First-principles data

[r²SCAN] Ag12Au18Cu3PdPt2 in P-3m1: shear modulus = 31 GPa, Young's modulus = 87 GPa
[r²SCAN] MgZn3O4 in P63mc: shear modulus = 44 GPa, Young's modulus = 119 GPa
[r²SCAN] Na12O17V4 in P1: shear modulus = 17 GPa, Young's modulus = 45 GPa
[GGA-PBEsol] Ga2LiTa in P4/mmm: shear modulus = 81 GPa, Young's modulus = 197 GPa
[r²SCAN] Ni2SbTe2 in P63/mmc: shear modulus = 18 GPa, Young's modulus = 48 GPa
[r²SCAN] Co7Cu2FeTe2 in P3m1: shear modulus = 27 GPa, Young's modulus = 70 GPa
[r²SCAN+rVV10] Ca2Cl3FILi in P-1: shear modulus = 6 GPa, Young's modulus = 17 GPa
[r²SCAN] Zr30In5BBi18 in P-31m: shear modulus = 57 GPa, Young's modulus = 144 GPa
[r²SCAN] SnIrI5 in P21: shear modulus = 5 GPa, Young's modulus = 11 GPa
[r²SCAN+rVV10] HfSiSe (hafnium silicon selenide) in I4/mmm: shear modulus = 55 GPa, Young's modulus = 127 GPa
[r²SCAN] Mo3Si4 in I4/mmm: shear modulus = 176 GPa, Young's modulus = 420 GPa
[r²SCAN+rVV10] In3AsSe3 in Pm: shear modulus = 17 GPa, Young's modulus = 44 GPa
[r²SCAN] cubic zirconium vanadate in Pa-3: shear modulus = 32 GPa, Young's modulus = 84 GPa
[r²SCAN] Nb3Ni11Sb2Tl in P4/mmm: shear modulus = 38 GPa, Young's modulus = 100 GPa
[r²SCAN] MgGa3SnP5 in C2221: shear modulus = 43 GPa, Young's modulus = 109 GPa
[r²SCAN+rVV10] S7Se2 in P31: shear modulus = 5 GPa, Young's modulus = 14 GPa